PBEsol gives Co3Ni4Ge4 [P3m1, #156] (-0.5% (11-20) biaxial strain) a volume of 11.8 Å³ per atom.